hafnium carbide (HfC) (P63mc), substitutional vanadium on the hafnium site (3-fold site), x_V = 6.25%; DFT-PBEsol; calculated gap between filled and empty levels 0.000 eV
monteponite (cadmium oxide); PBEsol+D3(BJ); calculated gap between filled and empty levels 0.000 eV
chalcopyrite zinc tin antimonide, Ag_Zn, x_Ag = 25%; DFT-PBEsol; calculated gap between filled and empty levels 0.000 eV
SnSiGe2 (Pmm2), P_Si, x_P = 12.5%; DFT-PBEsol; calculated gap between filled and empty levels 0.000 eV
niobium phosphide (NbP) (I41md), Hf_Nb, 1 in every 18 substituted; DFT-PBEsol; calculated gap between filled and empty levels 0.000 eV
zincblende indium antimonide (F-43m), Mg_In, 1 in every 16 substituted; PBEsol+U; calculated gap between filled and empty levels 0.000 eV
tungsten ditelluride (WTe2), neutral Te_W in a sheet, calculated in a cell of 36 atoms; hybrid DFT (HSE06); calculated gap between filled and empty levels 0.466 eV
MoSSe (P-6m2), neutral v_Mo (next to 6 S), calculated in a cell of 24 atoms; PBE+D3(BJ) (remark: doubtful: the moment doesn't fit the electron count, so bands are partly filled on this k-mesh); calculated gap between filled and empty levels 0.000 eV